Calculated properties

At the DFT (r2SCAN) level, an H on metal at an O vacancy holding two H (charge 0) in reduced-density amorphous InGaZnO₄ (ρ = 5.53 g cm⁻³) (remark: such values missed their lab check, which had only other elements; a learned potential made the glass; some sites aren't minima in HSE06; some sites include a lasting rearrangement of the glass) shows a ²H nuclear quadrupole coupling constant C_Q (mean absolute value, 16 sites) of 0.067 MHz, a lowest absolute value of C_Q(²H) across 16 sites of 0.039 MHz, a magnitude of the ²H NQCC C_Q, highest of 16 sites of 0.085 MHz, a spread (1 s.d.) in the absolute value of the nuclear quadrupole coupling constant C_Q of ²H among 16 sites of 0.012 MHz, a size of the quadrupole coupling C_Q of ²H (mean over the 3 sites where it's bonded to 1 Ga and 1 Zn) of 0.079 MHz and a size of the quadrupole coupling C_Q of ²H (mean over the 3 sites where it's bonded to 1 In) of 0.066 MHz.